Simulation summary

1. the reaction CH3N* → CH2N* + H* on Al/Cu-terminated θ-CuAl2(101): optB88-vdW//rev-vdW-DF2 (remark: not checked against measurements) reaction energy (each species adsorbed separately) 0.55 eV
2. SiHCl2* → SiHCl* + Cl* on Si/Ti-terminated Ti5Si3(0001): r²SCAN+rVV10//rev-vdW-DF2 (remark: not checked against measurements; run without spin, with rev-vdW-DF2's change with spin added; the program warned about an electronic state) reaction energy (each species adsorbed separately) -1.31 eV
3. hydrogen-terminated silicon (110) with one Si-H bond per top-layer atom, etch step (*Si)(*SiH)2SiH + Cl2(g) → (*SiH)2SiHCl + *SiCl (Cl2 breaking the Si-Si back bond), simulation box with 1.25 nm² in-plane area: RPBE//r²SCAN+rVV10 (remark: not checked against measurements) reaction energy (from the separated reactants to the product) -1.63 eV
4. H-passivated Ge(001)-(2×1), reaction GeCl4(g) + H* → GeCl3* + HCl(g) (exchange with a surface group; the two bonds swap partners) at a surface Ge atom, slab model with a 2.56 nm² lateral cell: r²SCAN+rVV10 (remark: not checked against measurements) reaction energy (from the separated reactants to the separated products) -0.46 eV
5. GeSe with an amorphous structure, reaction Ge-Ge + H2 → Ge-H + H-Ge of one molecule with one Ge-Ge bond, at one representative 2.55 Å bond, attacked Ge coordinated to 2 Se and 2 Ge, leaving Ge coordinated to 3 Se and 1 Ge at 105°, 115° and 132° to that bond: PBE0-D3(BJ) on r²SCAN+rVV10 geometries (remark: the same calculation in r2SCAN+rVV10 missed its lab check on reaction energies; a learned potential made the glass; includes a lasting rearrangement of the glass) reaction energy (from the free gas and the empty glass, negative if favourable) 0.43 eV
6. clean (11-20) surface of 4H-SiC, etch step SF4(g) → F (on 1 Si) + SF3 (on 1 C) (SF4 breaking its S-F bond), periodic surface cell, 1.07 nm² in area: HSE06-D3(BJ)//r²SCAN+rVV10 (remark: not checked against measurements) reaction energy (from the separated reactants to the product) -2.76 eV
7. the reaction SiI3OC(CH3)(CHC(CH3)(O))* → SiI2OC(CH3)(CHC(CH3)(O))* + I* on Co/Si-terminated CoSi2(110): RPBE//rev-vdW-DF2 (remark: not checked against measurements; a lower, chelated state may have been missed) reaction energy (each species adsorbed separately) -1.40 eV
8. reaction CH4* → CH3* + H* on Si-terminated tetragonal MoSi2(112) precovered with 6.5 CH3 per nm², slab area 1.24 × 10⁻¹⁴ cm² per cell: rev-vdW-DF2 (remark: not checked against measurements; the surface itself rearranges; the layer rearranges into a higher form than its reference, and a lower one may exist; an adsorbed state may be short-lived; the layer has a lower arrangement that the search missed; may include a further rebuilding of the surface) reaction energy (each species adsorbed separately) 0.79 eV